Computed values

Within DFT (PBEsol), a (001)-oriented surface of tetragonal ordered NaBr0.2I0.8 (space group No. 139) (t_film = 15.8 Å) is found to have a surface energy γ of 0.12 J m-2.